{"formula": "a-In-Zn-O (cation ratio In:Zn = 1:2)", "case": "O atom (bonded to 2 In and 2 Zn; 3.35 Å from the defect) at an O vacancy (charge 0; the missing O was bonded to 2 In and 2 Zn; nearest metals Zn at 2.1 Å, Zn at 2.2 Å, In at 2.3 Å, In at 2.6 Å and Zn at 3.3 Å)", "xc": "LAK on r²SCAN geometries", "remark": "such values missed their lab check; a learned potential made the glass", "quadrupole coupling C_Q of ¹⁷O [MHz]": 2.64}
{"formula": "a Ge dangling bond (backed by two Ge and one Si) near the interface of SiO2 on relaxed Si0.25Ge0.75(001)", "case": "0.5 Å into the Si0.25Ge0.75 from interface 2, total charge 0, reaction: Ge-H → H in one of that atom's back bonds", "xc": "RPBE", "remark": "one path at one site in one model; the products have a lower arrangement; the same calculation in HSE06 missed its lab check", "reverse barrier [eV]": 0.09, "reaction energy (final less initial state) [eV]": 1.15}
{"formula": "clean W(100) surface", "case": "one impact of a neutral 25 eV He atom, normal incidence, impact line 1.45 Å from one top W atom and 1.70 Å from another top W atom, slab at 0 K", "xc": "r²SCAN molecular dynamics", "remark": "not checked against measurements; one trajectory, not a mean", "number of the slab's bonds left broken (between the atoms that remain, after relaxing)": 0.00}
{"formula": "product-side complex on the gas-phase ligand-exchange pathway from ZrF4 + TiCl4 to ZrClF3 + TiCl3F", "case": "calculated as a singlet", "xc": "PBE0-D3(BJ)//ωB97X-D3(BJ)", "remark": "not checked against measurements", "enthalpy at 298 K relative to the separated reactants [kJ/mol]": -43.7}
{"formula": "gas-phase oxidative addition Rh(EtCp) + HI → RhH(EtCp)I", "xc": "PBE0-D3(BJ)//ωB97X-D3(BJ)", "remark": "the same calculation in ωB97M-V missed its lab check on transition metals' reaction enthalpies", "reaction enthalpy at 298 K [kJ/mol]": -244.5}
{"formula": "tetragonal (P42/nmc) HfO2 with Ce on 12.5% of the cation sites", "case": "clamped to the polar phase's (001) plane at -2% biaxial strain, in its own lowest orientation, one quasi-random Hf28Ce4O64 cell", "xc": "LDA", "remark": "not checked against measurements; the tetragonal cell is distorted, and is tetragonal only on average", "shortest edge of the pseudocubic cell [Å]": 4.932, "middle edge of the pseudocubic cell [Å]": 5.114, "longest edge of the pseudocubic cell [Å]": 5.180}
{"formula": "a-In-Zn-O (cation ratio In:Zn = 1:1)", "case": "Zn atom (with a share of the trapped electrons; neighbours O at 1.91, 2.00 and 2.09 Å; nearest metal In at 2.51 Å; 3.61 Å from the defect) at interstitial H (charge -1; as a hydroxyl; nearest metals Zn at 2.5 Å, In at 2.6 Å, In at 2.8 Å, Zn at 2.8 Å and In at 3.5 Å)", "xc": "r2SCAN", "remark": "not checked against measurements; a learned potential made the glass; it may ionize in a larger cell; metals trap two of the electrons, and in HSE06 such forms are almost never as stable as charge +1; includes a lasting rearrangement of the glass; without the cell's charged background, about 0.2 eV higher per unit of positive charge; with the core hole its sign may differ", "initial-state Zn 1s binding-energy shift (relative to its element's mean in the defect-free film) [eV]": 0.76, "initial-state Zn 1s binding-energy shift (relative to the same atom without the defect) [eV]": 0.78}
{"formula": "layered hexagonal (held flat) AlN with Mg on 12.5% of the cation sites and Hf on 12.5% of the cation sites, with the dopants filling whole columns along c", "case": "stress-free, Al36Mg6Hf6N48 cell", "xc": "LDA", "remark": "not checked against measurements", "lattice constant a [Å]": 3.350, "lattice constant c [Å]": 4.249}
{"formula": "cubic BN", "sg": "F-43m", "case": "Ta interstitial defect (Ta_i)", "xc": "HSE06", "remark": "the guest may have taken a host atom's site", "distance from the Ta atom to its nearest neighbour, N (charge +3) [Å]": 1.84, "distance from the Ta atom to its nearest neighbour, N (charge 0) [Å]": 1.86}
{"formula": "cubic GaAs", "case": "W interstitial defect (W_i), charge +1, spin 1/2, about C3v symmetry, nucleus: Ga with 4 As at 2.44 to 2.48 Å, 4.68 Å from the atom with the most spin, mean of 6 alike", "xc": "r²SCAN on HSE06 geometries", "net spin on the atom (in its Voronoi cell) [electrons]": 0.000}
{"formula": "reaction of Al(N(CH3)2)3 with Si2H6 in the gas phase to give AlH(N(CH3)2)2 and CH3N(CH3)SiH2SiH3", "xc": "ωB97M-V//ωB97X-D3(BJ)", "Eckart tunneling factor at the highest transition state (100 °C)": 1, "Eckart tunneling factor at the highest transition state (200 °C)": 1, "Eckart tunneling factor at the highest transition state (300 °C)": 1, "Eckart tunneling factor at the highest transition state (400 °C)": 1}
{"formula": "a-In-Ga-O (cation ratio In:Ga = 2:1)", "case": "In atom (bonded to 4 O at 2.05 to 2.08 Å), pristine structure from quench run 6", "xc": "r²SCAN with semicore states", "remark": "such values missed their lab check, which had only other elements; a learned potential made the glass", "quadrupole coupling C_Q of ¹¹⁵In [MHz]": 171}
{"formula": "β-Si3N4", "sg": "P63/m", "case": "Hf on Si's site next to Hf on Si's site, charge -1, spin 1/2, about C1 symmetry, nucleus: Hf with 5 N at 1.98 to 2.79 Å, part of the defect and with the most spin, mean of 2 alike", "xc": "r²SCAN on HSE06 geometries", "remark": "hardly checked against measurements for such a metal; the orbital term is left out, and may be large; the isotropic part lacks core polarization", "isotropic ¹⁷⁷Hf hyperfine coupling a [MHz]": 38.3, "axial ¹⁷⁷Hf hyperfine coupling b (A∥ = a + 2b) [MHz]": 15.2}
{"formula": "tetragonal (P42/nmc) HfO2 co-doped with 12.5 at.% Al and 6.25 at.% W (cation basis)", "case": "σ = 0, single SQS configuration, Hf26Al4W2O64", "xc": "r2SCAN", "remark": "the same calculation in r2SCAN+rVV10 missed its lab check; the tetragonal cell is distorted, and is tetragonal only on average", "mean static permittivity (at fixed strain)": 32.6, "lowest principal static permittivity (at fixed strain)": 17.7, "middle principal static permittivity (at fixed strain)": 30.2, "highest principal static permittivity (at fixed strain)": 49.7}
{"formula": "alpha-Al2O3", "sg": "R-3c", "case": "Ta on Al's site, net spin 1 μB at charge -3 and 0 μB at charge -4, in a metastable form at charge -3", "xc": "r2SCAN", "remark": "one charge is never the lowest (negative U); an unsure charge correction; this method missed its lab check", "transition level above valence band (-3/-4) [eV]": 6.33, "transition level below conduction band (-3/-4) [eV]": 0.83}
{"formula": "hydroxylated (0001) slab of wurtzite ZnO (bridging OH: 5.6 nm⁻²)", "case": "Cl atom (bonded to B, and to Zn of the surface; one of 2 alike) of intact adsorbed BCl3, areal coverage of 0.92 per square nanometer", "xc": "r²SCAN ΔSCF on r²SCAN+rVV10 geometries", "remark": "its lab check passed, but had no case like this; the slab has an unscreened polarization field; the slab's own field lowers the top's lines by roughly 0.2 eV against the substrate's; at best metastable, as a reacted form is lower; a bond of the surface opens", "core-level Cl 2p3/2 binding energy (from the vacuum level of the adsorbate-free surface, calibrated to one measured line) [eV]": 201.70}
{"formula": "amorphous multicomponent oxide with In, Ga and Zn cations in a mole ratio of 5:1:6", "case": "O atom (bonded to 1 Ga and 2 Zn; 3.44 Å from the defect) at interstitial H (charge -1; as a hydroxyl; nearest metals Zn at 2.4 Å, Zn at 2.4 Å, In at 2.6 Å, In at 2.7 Å and Ga at 3.1 Å)", "xc": "r2SCAN", "remark": "such values missed their lab check; a learned potential made the glass; it may ionize in a larger cell; metals trap two of the electrons, and in HSE06 such forms are almost never as stable as charge +1", "quadrupole coupling C_Q of ¹⁷O [MHz]": 3.32, "field-gradient asymmetry η": 0.82}
{"formula": "aqueous cleavage of the Si-Si bond of Si(OSiH3)(SiH3)(OH)-SiH3 (a cluster model of silicon with oxygen) by F⁻", "case": "3 additional explicit water molecules, 1 M etchant, associative mechanism", "xc": "DLPNO-CCSD(T)/CBS//B3LYP-D4 plus ωB97M-V/SMD solvation", "remark": "this method missed its lab check; no saddle was found, so a constrained structure stands in for it; in ωB97M-V/SMD it lies below a neighboring minimum, so is no barrier from that side", "Gibbs energy of the first transition state relative to the separated reactants (Si-F forms, 25 °C) [kJ/mol]": 28.5}
{"formula": "a-Ga-Zn-O (cation ratio Ga:Zn = 5:1)", "case": "Ga atom (bonded to 4 O; 2.79 Å from the defect) at an O vacancy (charge +2; the missing O was bonded to 3 Ga; nearest metals Ga at 1.9 Å, Ga at 2.6 Å, Ga at 2.8 Å, Ga at 3.0 Å and Ga at 3.0 Å)", "xc": "r2SCAN", "remark": "such values missed their lab check; a learned potential made the glass; includes a lasting rearrangement of the glass", "quadrupole coupling C_Q of ⁷¹Ga [MHz]": 17.9, "field-gradient asymmetry η": 0.70}
{"formula": "rhombohedral ordered PbZr0.5Ti0.5O3", "sg": "R3m", "case": "Li replacing Pb (LiPb), substitutional site 3a, coordination number 9 with O ligands, mean bond length at the site 2.77 Å", "xc": "DD-RSH-CAM", "remark": "this charge state isn't settled", "distance from the Li atom to its nearest neighbour, O (charge +3) [Å]": 1.94, "displacement of the Li atom from the lattice site (charge +3) [Å]": 0.49, "distance from the Li atom to its nearest neighbour, O (charge +2) [Å]": 1.92, "displacement of the Li atom from the lattice site (charge +2) [Å]": 0.70, "distance from the Li atom to its nearest neighbour, O (charge -1) [Å]": 1.93, "displacement of the Li atom from the lattice site (charge -1) [Å]": 0.71}
{"formula": "4H-SiC", "sg": "P63mc", "case": "Al on Si's site next to a vacancy of Si, on the hexagonal site of Si and the quasi-cubic site of Si, net spin 1 μB at charge 0 and 2 μB at charge -1, in a metastable form at charge 0", "xc": "HSE06", "remark": "the same atoms are lower as another defect; may be a broken-symmetry spin state; the spin is unsure; the pair isn't bound at some charges; such values missed their lab check", "relaxation energy (charge 0, from the geometry of charge -1) [eV]": 0.26, "Huang Rhys factor (charge 0, from the geometry of charge -1)": 4.5, "effective phonon energy (charge 0, along the 0/-1 configuration coordinate) [meV]": 45, "relaxation energy (charge -1, from the geometry of charge 0) [eV]": 0.31, "Huang Rhys factor (charge -1, from the geometry of charge 0)": 5.4, "effective phonon energy (charge -1, along the 0/-1 configuration coordinate) [meV]": 46}
{"formula": "a-Ga-Zn-O (cation ratio Ga:Zn = 2:1)", "case": "Zn atom (bonded to 3 O; 3.86 Å from the defect) at interstitial H (charge -1; as a hydroxyl; nearest metals Ga at 2.5 Å, Ga at 2.7 Å, Ga at 3.1 Å, Ga at 3.3 Å and Ga at 3.3 Å)", "xc": "HSE06 on r²SCAN geometries", "remark": "such values missed their lab check; a learned potential made the glass; metals trap two of the electrons; includes a lasting rearrangement of the glass", "quadrupole coupling C_Q of ⁶⁷Zn [MHz]": 46.7}
{"formula": "reactant complex (RC) for the ligand-exchange reaction TiH3I + AlH3 → TiH4 + AlH2I in the gas phase", "case": "calculated as a singlet", "xc": "PW6B95-D3(BJ)//ωB97X-D3(BJ)", "remark": "not checked against measurements", "enthalpy at 298 K relative to the separated reactants [kJ/mol]": -198.0}
{"formula": "cubic ZrC", "sg": "Fm-3m", "case": "(001)[110] shear loading, all other σij = 0", "xc": "r2SCAN", "distance between the Zr-C neighbours that the load stretches most (at 0% shear strain) [Å]": 2.356, "distance between the Zr-C neighbours that the load stretches most (at 1.4% shear strain) [Å]": 2.356, "distance between the Zr-C neighbours that the load stretches most (at 3.5% shear strain) [Å]": 2.358, "distance between the Zr-C neighbours that the load stretches most (at 7% shear strain) [Å]": 2.365, "distance between the Zr-C neighbours that the load stretches most (at 10.5% shear strain) [Å]": 2.376, "distance between the Zr-C neighbours that the load stretches most (at 14% shear strain) [Å]": 2.392}
{"formula": "cubic ordered In0.25Al0.75P", "sg": "P-43m", "case": "Ge replacing Al (GeAl), alloy with ordered site occupancies", "xc": "HSE06", "remark": "the host's gap may be too narrow; this method missed its lab check", "transition level above valence band (+1/0) [eV]": 2.10, "transition level below conduction band (+1/0) [eV]": 0.30}
{"formula": "Ru(CH2CHCHCH2)(PhEt) adsorbed on Ru(0001) precovered with 0.6 PhEt per nm²", "case": "1.59 nm² cell, PhEt: ethylbenzene", "xc": "rev-vdW-DF2", "remark": "this method missed its lab check on clean surfaces; a bond is so stretched that an adsorbate may be little more than its pieces", "adsorption energy (negative if bound) [eV]": -3.09, "change in adsorption energy from the clean surface (positive if weaker) [eV]": 0.43}
{"formula": "Al replacing Ga near the interface of an amorphous Al2O3 layer on amorphous InGaZnO4", "case": "0.3 Å deep in the a-InGaZnO4 layer measured from interface 2, bonded to 5 O", "xc": "HSE06", "remark": "one site in one model; a metastable level; the glass itself may hold the carrier; involves a charge at which the stack's own anions bond to each other; not converged with the cell's size; this method missed its lab check", "transition level above valence band of amorphous InGaZnO4 (+2/+1) [eV]": 1.63, "transition level below conduction band of amorphous InGaZnO4 (+2/+1) [eV]": 1.00, "transition level above valence band of amorphous Al2O3 (+2/+1) [eV]": 1.50, "transition level below conduction band of amorphous Al2O3 (+2/+1) [eV]": 3.94}
{"formula": "an As vacancy near the interface of pseudomorphic In0.5Ga0.5As on InP(001)", "case": "0.8 Å into the In0.5Ga0.5As from interface 1, at a site bonded to 1 Ga + 3 In", "xc": "TASK", "remark": "one site in one model; one charge is only metastable; not converged with the cell's size; the same calculation in HSE06 missed its lab check", "transition level above valence band of In0.5Ga0.5As (-1/-2) [eV]": 1.17, "transition level above valence band of In0.5Ga0.5As (-2/-3) [eV]": 1.23}
{"formula": "breaking of the Si-N bond by HF2⁻(aq) in SiN_x modeled as the cluster SiF3-N(SiH3)2", "case": "1 further explicit water, etchant at 1 mol/L, associative path", "xc": "PBE0-D3(BJ)/SMD//B3LYP-D4", "remark": "this method missed its lab check; with so few waters the barrier may be far off; ωB97M-V's Si-N barriers are far below those from measured etch rates", "Gibbs energy barrier at 25 °C (largest rise from the reactants or any minimum reached first) [kJ/mol]": 50.6, "log10 of the Eyring rate per bond in s⁻¹ (25 °C, 1 mol/L of etchant)": 3.9}
{"formula": "NH2/H-terminated Si(100)-(2×1) (one of each per dimer, all NH2 on the same side of the dimer row)", "case": "band of the Si-N stretch of NH2 bonded to Hf and Si (one mode per cell) at the reacting site after the step N-H* + Hf(NEtMe)4 → N-Hf(NEtMe)3* + HNEtMe, supercell cross-section 1.2 nm²", "xc": "PBEsol", "remark": "the product may have lower forms", "harmonic wavenumber [cm-1]": 693}
{"formula": "the reaction Hf(NH3)I4* → Hf(NH2)I4* + H* on Hf/N-terminated HfN(100)", "xc": "r²SCAN+rVV10//rev-vdW-DF2", "remark": "this method puts whole depositions too far uphill", "reaction energy (each species adsorbed separately) [eV]": -0.66}
{"formula": "α-In2Se3-type AlGaTe3 monolayer ordered Te-Al-Te-Ga-Te upward", "case": "relaxed from a polar start, tetrahedral metal below and octahedral metal above", "xc": "r2SCAN", "remark": "not checked against measurements; the polar form is unstable; another form is lower than the polar one", "valence band maximum relative to the vacuum above [eV]": -5.422, "conduction band minimum relative to the vacuum above [eV]": -5.000}